Computed values

RPBE run on H diffusion within the Σ5 symmetric tilt grain boundary with (310) boundary plane and [001] tilt axis in fcc Ir (remark: the same calculation in r2SCAN missed its lab check) finished: migration barrier of the interstitial H (along [001]) = 0.25 eV, migration barrier of the interstitial H (along [1-30]) = 0.09 eV
r2SCAN meta-GGA run on Ga2O3 with an amorphous structure, O atom (bonded to 3 Ga; 3.24 Å from the defect) at an O vacancy holding one H (charge -1; as H on metal; the missing O was bonded to 3 Ga; nearest metals Ga at 1.9 Å, Ga at 1.9 Å, Ga at 2.0 Å, Ga at 2.6 Å and Ga at 3.2 Å) (remark: such values missed their lab check; a learned potential made the glass; metals trap two of the electrons) finished: quadrupole coupling C_Q of ¹⁷O = 5.77 MHz, field-gradient asymmetry η = 0.71
ωB97X-D3(BJ) run on gaseous Rh(SiH2Cl)(CO)4 finished: dipole moment = 2.41 D
r2SCAN with semicore states run on non-crystalline Ga-Zn oxide of metal composition Ga:Zn = 2:1, Ga atom (bonded to 4 O at 1.83 to 1.93 Å), quenched structure 7, no defects (remark: such values missed their lab check; a learned potential made the glass; the sign means little, as η is near 1) finished: quadrupole coupling C_Q of ⁷¹Ga = 20.8 MHz
HSE06 hybrid DFT run on rhombohedral lanthanum aluminum oxide (R-3c), Ca_La–N_O complex, minimum-energy configuration at every charge state (remark: rough, as the host's stress is far from linear; not checked against measurements) finished: change in formation energy at a hydrostatic volume change of -1.5% (charge +2, Fermi level at the valence band top) = 126 meV, change in formation energy at a hydrostatic volume change of +1.5% (charge +2, Fermi level at the valence band top) = -136 meV, change in formation energy at +2% biaxial strain in the (001) plane (charge +2, Fermi level at the valence band top) = -260 meV, change in formation energy at -1% strain under uniaxial stress along [100] in the most favourable orientation (charge +2, Fermi level at the valence band top) = 119 meV
r2SCAN with semicore states run on amorphous In-Ga-Zn oxide (In:Ga:Zn = 5:1:6), Ga atom (bonded to 4 O at 1.85 to 1.90 Å), defect-free, quenched sample 5 (remark: such values missed their lab check; a learned potential made the glass; the sign means little, as η is near 1) finished: quadrupole coupling C_Q of ⁷¹Ga = 27.4 MHz
DFT (PBEsol) run on molybdenite (molybdenum(IV) sulfide) (P63/mmc), O_S–V_Mo complex, 2H, lattice fixed at experiment, q = -2, C1 (remark: the structure may be metastable in r2SCAN) finished: bond length O-Mo (the shortest at the defect) = 1.909 Å
ωB97X-D3(BJ) run on gas-phase abstraction pathway from SiH(CH3)3 + Cl to Si(CH3)3 + HCl finished: Cl-H distance (new bond in the second product) = 1.28 Å, Cl-H Mayer bond order (new bond in the second product) = 0.99, Hirshfeld charge on the Cl in the second product = -0.13 e
r2SCAN+rVV10//rev-vdW-DF2 run on reaction Mo(CH2CHCH2)Cp(CO)2* → MoCp(CO)2* + CH2CHCH2* on Mo(321) precovered with 10.8 H per nm², lateral cell area: 1.67 nm² (remark: the same calculation in rev-vdW-DF2 missed its lab check on clean surfaces' barriers; an adsorbate's ring lies on the surface, and has nearly left its metal) finished: activation barrier from the adsorbed reactant = 0.74 eV
rev-vdW-DF2 run on inward hopping of F at the Si termination of TaSi2(10-12), 9.8 at./nm² of adsorbed F (10 per simulation cell), surface-to-subsurface migration of the weakest-bound atom between its most stable sites, final depth up to 2.15 Å, others as surface spectators (remark: not checked against measurements; the layer reconstructs the surface, and other reconstructions may be lower; metastable, as a structure with a displaced host atom lies lower; a lower minimum on the outer side makes the barrier from there higher; the saddle leads to a state with another adatom moved) finished: overall barrier (without zero-point energy) = 3.17 eV, zero-point correction to the barrier = -0.01 eV, rate prefactor (300 °C) = 4.7e+12 s⁻¹
r2SCAN meta-GGA run on non-crystalline Ga-Zn oxide of metal composition Ga:Zn = 1:1, Ga atom (bonded to 4 O; to 5 O without the defect; 2.37 Å from the defect) at an O vacancy holding one H (charge +1; as H on metal; the missing O was bonded to 3 Ga; nearest metals Ga at 1.9 Å, Ga at 2.4 Å, Ga at 2.8 Å, Zn at 2.9 Å and Zn at 3.4 Å) (remark: not checked against measurements; a learned potential made the glass; without the cell's charged background, about 0.2 eV higher per unit of positive charge; with the core hole its sign may differ) finished: initial-state Ga 1s binding-energy shift (relative to its element's mean in the defect-free film) = 0.51 eV, initial-state Ga 1s binding-energy shift (relative to the same atom without the defect) = 0.36 eV
r2SCAN+rVV10 run on Al(111) (clean surface), surface Al atom (bonded to 9 Al, and to Zr of the adsorbate; 0.2 Å above the adsorbate-free surface's top heavy atom) beside intact adsorbed ZrCp(NMe2)3, 0.91 nm⁻² coverage (remark: partly dissociated, with a bond stretched by over 18%) finished: shortest bond length Al-Al = 2.81 Å, longest bond length Al-Al = 2.90 Å, bond length Al-Zr (to the adsorbate) = 3.13 Å
optB88-vdW//rev-vdW-DF2 run on the reaction HCOOH* → COOH* + H* on Ru(0001) precovered with 1.3 (Cp) per nm², 1.59 nm² cell (remark: the same calculation in rev-vdW-DF2 missed its lab check on clean surfaces' barriers) finished: activation barrier from the adsorbed reactant = 0.37 eV, reverse activation barrier from the separately adsorbed products = 1.13 eV
ωB97X-D3(BJ) run on gaseous Hf(NMe2)3(SMe)⁻, doublet, anion of: tris(dimethylamido)(methanethiolato)hafnium (remark: the ion is at best metastable) finished: Hirshfeld charge on the Hf atom = 0.46 e, least positive Hirshfeld charge on one dimethylamido ligand = -0.38 e, most positive Hirshfeld charge on one dimethylamido ligand = -0.31 e, Hirshfeld charge on the methanethiolato ligand = -0.44 e, Hirshfeld spin population on the Hf atom = 0.68, lowest Hirshfeld spin population on one dimethylamido ligand = 0.03
PBE0-D3(BJ)/SMD//B3LYP-D4 run on Ge–O bond scission in Ge(OH)3-OGe(OH)3, a molecular model of GeO2, via acidic hydrolysis with H3O⁺ in water, with 4 extra explicit water molecules and 1 M etchant, via an associative route other than the lowest route identified (remark: this method missed its lab check; probably too high, as the hydronium must stay beside the bond) finished: Gibbs energy barrier at 25 °C (largest rise from the reactants or any minimum reached first) = 45.1 kJ/mol
HISS run on monoclinic ZrO2 (P21/c), F on O's site, on the O site with 3 Zr neighbours at a mean 2.09 Å, net spin 0 μB at charge +1 and 1 μB at charge 0 (remark: the host also self-traps holes; such values missed their lab check) finished: emission width at 0 K (hole capture at charge 0) = 0.58 eV
PBEsol on HSE06 geometries run on tetragonal strontium titanium oxide (I4/mcm), Na_Sr–Na_Sr complex, charge -1, spin 1/2, about C1 symmetry, nucleus: O with 2 Ti at 1.89 to 2.08 Å and 2 Sr at 2.63 to 2.73 Å, 2.65 Å from the atom with the most spin, mean of 2 alike (remark: this charge is never the stable one; some of the distortion may be the host's own) finished: isotropic ¹⁷O hyperfine coupling a = -5.54 MHz, axial ¹⁷O hyperfine coupling b (A∥ = a + 2b) = -14.2 MHz, quadrupole coupling eQVzz/h of ¹⁷O = -1.57 MHz, net spin on the atom (in its Voronoi cell) = 0.092 electrons
HSE06 hybrid DFT run on AlN (aluminium nitride), Mg_Al–V_Al complex, charge 0, spin 1, about Cs symmetry, nucleus: Al with 4 N at 1.85 to 1.90 Å, 4.65 Å from the atom with the most spin, mean of 2 alike (remark: the ground state is unsure; may be spin-contaminated; the isotropic part lacks core polarization) finished: principal ²⁷Al hyperfine value (smallest in size) = 13.3 MHz, principal ²⁷Al hyperfine value (middle in size) = 15.0 MHz, principal ²⁷Al hyperfine value (largest in size) = 16.2 MHz
ωB97M-V/C-PCM//B3LYP-D4 run on Ge–Si bond oxidation reaction between Ge(OH)3-SiH3 (cluster representation of SiGe) and the aqueous H2O2/HCl system, 3 extra waters included explicitly, relative to the preassociated etchant at 1 M, multistep oxidation path (remark: this method missed its lab check) finished: Gibbs energy of the reactant complex relative to the separated reactants (25 °C) = 5.0 kJ/mol, Gibbs energy of the first intermediate relative to the separated reactants (with the bond broken and nothing in its place, 25 °C) = -34.6 kJ/mol, Gibbs energy of the second transition state relative to the separated reactants (Si-O forms and 2 H transfers, 25 °C) = -3.4 kJ/mol, Gibbs energy of the second intermediate relative to the separated reactants (with the bond broken and nothing in its place, 25 °C) = -32.1 kJ/mol, Gibbs energy of the third intermediate relative to the separated reactants (with the bond broken and nothing in its place, 25 °C) = -49.1 kJ/mol, Gibbs energy of the fourth transition state relative to the separated reactants (Ge-O forms, O-O breaks and 2 H transfers, 25 °C) = 25.5 kJ/mol
r2SCAN+rVV10//rev-vdW-DF2 run on step in which adsorbed Al(CH3)3 and adsorbed NiCl2 react to give adsorbed Al(CH3)3Cl and adsorbed NiCl on Al-terminated Ni2Al3(10-11) (remark: this method puts whole depositions too far uphill) finished: reaction energy (each species adsorbed separately) = 0.18 eV
PBEsol on r2SCAN geometries run on trigonal W2C (tungsten hemicarbide) (P-31m), Li diffusion by exchange with a vacancy, substitutional on the W site, paired with V_W (remark: not checked against measurements) finished: solute-vacancy binding energy (positive if they attract) = 0.18 eV
a mean-field microkinetic model on rev-vdW-DF2 (worse than guessing on published processes) run on thermal ALD of TiAl on Al-terminated γ-TiAl(110) from TiI4, then Al(CH3CH(CH2)CH3)3, doses: 10 Pa for 2 s then 100 Pa for 10 s, with 5 s purges (remark: this model missed its lab check; saturation is unsure, as dense layers rebuild the surface; growth, off the film's composition, with solid TiC favoured; the co-reactant alone keeps depositing its own metal) finished: net Al growth per cycle (300 °C) = 18 atoms/nm², net Ti growth per cycle (300 °C) = 5.9 atoms/nm²
optB86b-vdW on r2SCAN geometries run on orthorhombic RhSi (rhodium monosilicide) (Pnma), Sn diffusion by exchange with a vacancy, Si sublattice, paired with V_Si, lattice parameters b < a < c (remark: the same calculation in r2SCAN missed its lab check) finished: activation energy of diffusion at a fixed vacancy concentration = 1.08 eV
r2SCAN+rVV10 run on amorphous SiO2 with 4.1 OH/nm², band of the Si-O stretch of OH bonded to Si (mixed with the bend of OH bonded to Si; motion of the slab's own bonds; the higher in wavenumber of 2 such; one mode per cell) at the reacting site after the step O-H* + SiMe3(OMe) → O-SiMe2(OMe)* + CH4, A_cell = 1.5 nm² (remark: one small patch, and a learned potential made the glass; the product may have lower forms) finished: mean length of the stretching bonds = 1.598 Å, Cartesian force constant between the bond's two atoms (along the bond) = 31.4 eV/Å², share of the named motion in the band = 63 %
r2SCAN ΔSCF on HSE06 geometries run on Al2O3 on In0.5Ga0.5As(001) with cation termination, In atom (bonded to 2 O at 2.15 to 2.21 Å and 2 As at 2.58 to 2.61 Å; 3.1 Å from the defect's centre; 0.6 Å into the In0.5Ga0.5As from the interface) at an O vacancy (charge +2; at the interface) in a stack (remark: atoms' shifts narrowly missed their lab check; one small model of the interface; the alloy is an ordered stand-in) finished: core-level In 3d binding-energy shift (relative to the mean line inside the In0.5Ga0.5As without the defect) = 0.97 eV
LAK run on F on O's site in a stack of amorphous HfO2 between Ru(0001) electrodes, interface #1, 4.0 Å from the electrode's outermost atomic layer, in amorphous HfO2, CN = 3 (Hf), 10.5×10¹³/cm² (remark: one site in one model; the defect moves or rebonds away from this site; only its sign was checked against measurements) finished: shift of the electron barrier (positive if the effective work function rises) = -0.06 eV
r2SCAN+rVV10 on r2SCAN geometries run on reconstructed amorphous InGaZnO4 with OH, plus 5.2 HF per nm², recoil ejection of F from the surface, F bonded to 1 surface Zn atom and 0.69 Å lower than the highest atom, initial velocity along the outward normal, 1.16 nm² supercell, T = 0 K (remark: not checked against measurements; a learned potential made the glass) finished: frozen-atom removal energy (to take neutral F far away with every atom frozen) = 6.10 eV
HSE06+D3(BJ) run on an O vacancy with added 2 H near the interface of amorphous Al2O3 on SnO(001), 2.7 Å into the SnO from interface 1 (remark: one site in one model; the passivant doesn't stay bonded at the defect; this method missed its lab check) finished: isotropic Sn-119 hyperfine coupling of the atom with the most spin (charge state +3) = 177.6 MHz
HSE06 on r2SCAN geometries run on 4H-SiC (P63mc) with Mg on 2.78% of the C sites (1.3×10²¹ cm⁻³), periodic array of neutral dopants, site beside 4 Si (quasi-cubic), at the undoped r2SCAN lattice, site symmetry 1, no spin-orbit coupling (remark: not checked against measurements; another form is close in energy, and other methods may prefer it) finished: shift of the valence band edge on doping (aligned at the host's cores) = -0.132 eV, spectral weight kept by the valence band edge = 87 %, share of the valence band edge on Mg = 0.2 %, shift of the conduction band edge on doping (aligned at the host's cores) = 0.169 eV, spectral weight kept by the conduction band edge = 64 %, share of the conduction band edge on Mg = 1.9 %
HSE06 hybrid DFT run on cubic ordered AlSb0.125As0.875 (F-43m), Bi_As center, at the 4b lattice site of an ordered alloy, with 4 aluminum neighbours averaging 2.48 Å from the site, atoms exchanged with the pure elemental phases (remark: not checked against measurements) finished: formation energy with Fermi level in mid gap = 1.46 eV, most stable charge with Fermi level in mid gap = 0.00 e, formation energy with Fermi level at valence band top (charge 0) = 1.46 eV
rev-vdW-DF2//r2SCAN+rVV10 run on clean (2×2)-reconstructed InN(0001) with indium adatoms, neutral Ge atom on In's site, lateral cell area of 1.30 nm² (remark: r2SCAN+rVV10 missed its lab check; the polar slab has an unscreened field) finished: segregation energy from the fifth atomic layer to an adatom's place (negative if favourable) = 0.45 eV, segregation energy from the fifth atomic layer to the top atomic layer (a site that bears an adatom) (negative if favourable) = -0.15 eV, segregation energy from the fifth atomic layer to the top atomic layer (a threefold site) (negative if favourable) = 0.39 eV, segregation energy from the fifth atomic layer to the third atomic layer (negative if favourable) = -0.22 eV
ωB97X-D3(BJ) run on Si(CH3)4 + SiHCl → CH3SiHClSi(CH3)2CH3 (insertion, gas phase) finished: Si-C distance (reacting bond in the first reactant) = 1.88 Å, Si-C Mayer bond order (reacting bond in the first reactant) = 1.12, Hirshfeld charge on the Si in the first reactant = 0.39 e